* GeO (space group Pmn2$_1$): r2SCAN+rVV10 and r2SCAN average LO phonon energy 68 meV